Simulation summary

According to r²SCAN, C 1s in rock-salt ZrC (reference: graphite, in space group 194) has a binding energy below the Fermi energy of 281.38 eV, a XPS chemical shift of -3.02 eV, an initial-state term of the binding energy shift ΔEB of -1.67 eV and a screening correction to the initial-state core-level shift of -1.35 eV. According to r²SCAN, Ag 3d in rhombohedral Ag7NiF12 [R-3, rhombohedral] (reference: silver, in space group 225) has a binding energy below the Fermi energy of 365.81 eV, a XPS chemical shift of -2.49 eV, an initial-state term of the binding energy shift ΔEB of -2.45 eV and a screening correction to the initial-state core-level shift of -0.04 eV. At the r²SCAN level, the Mo 3d core level of Mo2C [Pbcn] (reference: molybdenum, in space group 229) shows a binding energy below the Fermi energy of 228.03 eV, a XPS chemical shift of 0.13 eV, an initial-state term of the binding energy shift ΔEB of 0.29 eV and a screening correction to the initial-state core-level shift of -0.16 eV. At the r²SCAN level, Cu 2p in cubic MnCu3 [Pm-3m, cubic] (reference: copper, in space group 225) shows a binding energy below the Fermi energy of 932.92 eV, a XPS chemical shift of 0.22 eV, an initial-state term of the binding energy shift ΔEB of 0.34 eV and a screening correction to the initial-state core-level shift of -0.12 eV. According to r²SCAN, the Ni 2p core level of CoNiSi4 [P4/mmm] (reference: NiAl, in space group 221) has a binding energy below the Fermi energy of 854.21 eV, a XPS chemical shift of 1.41 eV, an initial-state term of the binding energy shift ΔEB of 1.16 eV and a screening correction to the initial-state core-level shift of 0.25 eV. At the r²SCAN level, the C 1s core level of Cr2AlC MAX phase [P63/mmc] (reference: graphite, in space group 194) shows a binding energy below the Fermi energy of 282.59 eV, a XPS chemical shift of -1.81 eV, an initial-state term of the binding energy shift ΔEB of -0.54 eV and a screening correction to the initial-state core-level shift of -1.27 eV. At the r²SCAN level, Ta 4f in cubic Ta4C3N [Pm-3m, cubic] (reference: tantalum, in space group 229) shows a binding energy below the Fermi energy of 23.69 eV, a XPS chemical shift of 2.09 eV, an initial-state term of the binding energy shift ΔEB of 2.07 eV and a screening correction to the initial-state core-level shift of 0.02 eV. According to HSE, C 1s in monoclinic Zr8C3N2 [C2/m, monoclinic] has a binding energy below the Fermi energy of 281.81 eV. At the r²SCAN level, Ca 2p in monoclinic SrCaRu2Si4 [Pm, monoclinic] (reference: calcium, in space group 225) shows a binding energy below the Fermi energy of 345.14 eV, a XPS chemical shift of -1.06 eV, an initial-state term of the binding energy shift ΔEB of -1.60 eV and a screening correction to the initial-state core-level shift of 0.55 eV. According to r²SCAN, the B 1s core level of MoAlB MAB phase [Cmcm] (reference: ZrB2, in space group 191) has a binding energy below the Fermi energy of 188.65 eV, a XPS chemical shift of 0.75 eV, an initial-state term of the binding energy shift ΔEB of 0.86 eV and a screening correction to the initial-state core-level shift of -0.11 eV. According to r²SCAN, C 1s in rock-salt TiC (reference: graphite, in space group 194) has a binding energy below the Fermi energy of 281.37 eV, a XPS chemical shift of -3.03 eV, an initial-state term of the binding energy shift ΔEB of -1.64 eV and a screening correction to the initial-state core-level shift of -1.39 eV. According to r²SCAN, N 1s in cubic TiMo3N4 [Pm-3m, cubic] (reference: TiN, in space group 225) has a binding energy below the Fermi energy of 397.51 eV, a XPS chemical shift of 0.34 eV, an initial-state term of the binding energy shift ΔEB of 0.62 eV and a screening correction to the initial-state core-level shift of -0.28 eV. At the r²SCAN level, N 1s in cubic TiTa3N4 [Pm-3m, cubic] (reference: TiN, in space group 225) shows a binding energy below the Fermi energy of 398.17 eV, a XPS chemical shift of 1.00 eV, an initial-state term of the binding energy shift ΔEB of 1.04 eV and a screening correction to the initial-state core-level shift of -0.04 eV. At the r²SCAN level, Ta 4f in tetragonal Ta5Ge3 [I4/mcm, tetragonal] (reference: tantalum, in space group 229) shows a binding energy below the Fermi energy of 23.01 eV, a XPS chemical shift of 1.41 eV, an initial-state term of the binding energy shift ΔEB of 1.35 eV and a screening correction to the initial-state core-level shift of 0.05 eV. At the HSE level, Mg 2p3/2 in orthorhombic CaMgRhIn3 [Pmma, orthorhombic] shows a binding energy below the Fermi energy of 49.30 eV. According to r²SCAN, the Ti 2p core level of Ti2GeSi3 [C2221] (reference: titanium, in space group 194) has a binding energy below the Fermi energy of 453.54 eV, a XPS chemical shift of -0.26 eV, an initial-state term of the binding energy shift ΔEB of -0.43 eV and a screening correction to the initial-state core-level shift of 0.17 eV. At the HSE level, Ru 3d5/2 in tetragonal Ru2Al3 [I4/mmm, tetragonal] shows a binding energy below the Fermi energy of 277.56 eV. At the r²SCAN level, O 1s in KSbO3-type La3Ir3O11 (reference: IrO2, in space group 136) shows a binding energy below the Fermi energy of 528.93 eV, a XPS chemical shift of -1.07 eV, an initial-state term of the binding energy shift ΔEB of -1.29 eV and a screening correction to the initial-state core-level shift of 0.22 eV. At the r²SCAN level, B 1s in hexagonal MgB2 (reference: ZrB2, in space group 191) shows a binding energy below the Fermi energy of 186.25 eV, a XPS chemical shift of -1.65 eV, an initial-state term of the binding energy shift ΔEB of -1.42 eV and a screening correction to the initial-state core-level shift of -0.22 eV. According to r²SCAN, Sn 3d in antiperovskite Sr3SnO [Pm-3m, cubic] (reference: white tin, in space group 141) has a binding energy below the Fermi energy of 484.19 eV, a XPS chemical shift of -0.71 eV, an initial-state term of the binding energy shift ΔEB of -1.02 eV and a screening correction to the initial-state core-level shift of 0.31 eV. At the r²SCAN level, S 2p in tetragonal Cu3S2 [P-421m, tetragonal] (reference: 2H-TaS2, in space group 194) shows a binding energy below the Fermi energy of 161.66 eV, a XPS chemical shift of 0.85 eV, an initial-state term of the binding energy shift ΔEB of 1.09 eV and a screening correction to the initial-state core-level shift of -0.25 eV. At the r²SCAN level, Mg 2p in monoclinic Sr11Mg2Si10 [C2/m, monoclinic] (reference: magnesium, in space group 194) shows a binding energy below the Fermi energy of 49.78 eV, a XPS chemical shift of 0.28 eV, an initial-state term of the binding energy shift ΔEB of -0.06 eV and a screening correction to the initial-state core-level shift of 0.34 eV. At the r²SCAN level, Ti 2p in cubic Ti4CN3 [Pm-3m, cubic] (reference: titanium, in space group 194) shows a binding energy below the Fermi energy of 454.69 eV, a XPS chemical shift of 0.89 eV, an initial-state term of the binding energy shift ΔEB of 0.91 eV and a screening correction to the initial-state core-level shift of -0.02 eV. At the r²SCAN level, Sn 3d in monoclinic YCo2Sn2 [P21/m, monoclinic] (reference: white tin, in space group 141) shows a binding energy below the Fermi energy of 484.52 eV, a XPS chemical shift of -0.38 eV, an initial-state term of the binding energy shift ΔEB of -0.53 eV and a screening correction to the initial-state core-level shift of 0.14 eV. According to r²SCAN, Hf 4f in tetragonal HfCuSiAs [P4/nmm, tetragonal] (reference: hafnium, in space group 194) has a binding energy below the Fermi energy of 14.83 eV, a XPS chemical shift of 0.63 eV, an initial-state term of the binding energy shift ΔEB of 0.51 eV and a screening correction to the initial-state core-level shift of 0.12 eV. According to r²SCAN, O 1s in tetragonal Sr2Ti2Sb2OF2 [I4/mmm, tetragonal] (reference: IrO2, in space group 136) has a binding energy below the Fermi energy of 530.76 eV, a XPS chemical shift of 0.76 eV, an initial-state term of the binding energy shift ΔEB of 0.27 eV and a screening correction to the initial-state core-level shift of 0.49 eV. According to r²SCAN, Rh 3d in tetragonal YRh2Ge2 [I4/mmm, tetragonal] (reference: rhodium, in space group 225) has a binding energy below the Fermi energy of 307.34 eV, a XPS chemical shift of 0.14 eV, an initial-state term of the binding energy shift ΔEB of -0.12 eV and a screening correction to the initial-state core-level shift of 0.27 eV. According to r²SCAN, Co 2p in orthorhombic MnCoGe [Pnma, orthorhombic] (reference: CoTe2, in space group 164) has a binding energy below the Fermi energy of 778.14 eV, a XPS chemical shift of 0.08 eV, an initial-state term of the binding energy shift ΔEB of 0.20 eV and a screening correction to the initial-state core-level shift of -0.12 eV. At the r²SCAN level, Sc 2p in hexagonal ScAgAl [P-6m2, hexagonal] (reference: scandium, in space group 194) shows a binding energy below the Fermi energy of 398.73 eV, a XPS chemical shift of 0.43 eV, an initial-state term of the binding energy shift ΔEB of 0.38 eV and a screening correction to the initial-state core-level shift of 0.06 eV. According to r²SCAN, Cu 2p in L12 Cu3Au [Pm-3m, cubic] (reference: copper, in space group 225) has a binding energy below the Fermi energy of 932.61 eV, a XPS chemical shift of -0.09 eV, an initial-state term of the binding energy shift ΔEB of -0.22 eV and a screening correction to the initial-state core-level shift of 0.13 eV. At the r²SCAN level, the Ba 3d core level of BaNb4O6 [P4/mmm] (reference: barium, in space group 229) shows a binding energy below the Fermi energy of 780.58 eV, a XPS chemical shift of 0.08 eV, an initial-state term of the binding energy shift ΔEB of -1.32 eV and a screening correction to the initial-state core-level shift of 1.40 eV. According to HSE, Ge 3d5/2 in FeB-type ZrGe has a binding energy below the Fermi energy of 28.93 eV.